DFT results

Formula, Symmetry, Case, Functional, Remark, Result
Zn3Te2Se, Cc, Pd_i, r2SCAN+rVV10, -, Eb of one added Pd atom -0.93 eV; V(host + one Pd atom) − V(host) 11.3 Å3; total magnetic moment of the cell with one extra Pd atom relative to the pristine cell 0.00 Bohr magnetons
dmitryivanovite (CaAl2O4), -, Pd_i, r2SCAN meta-GGA, -, Eb of one added Pd atom -2.77 eV; V(host + one Pd atom) − V(host) 8.6 Å3; total magnetic moment of the cell with one extra Pd atom relative to the pristine cell 0.00 Bohr magnetons
HfO2, Pca21, interstitial Pd, r2SCAN meta-GGA, with the framework broken, Eb of one added Pd atom -5.23 eV
MgCdZn2Se4, I-42m, Pd_i, r2SCAN+rVV10, -, Eb of one added Pd atom -1.22 eV; V(host + one Pd atom) − V(host) 6.6 Å3; total magnetic moment of the cell with one extra Pd atom relative to the pristine cell 0.00 Bohr magnetons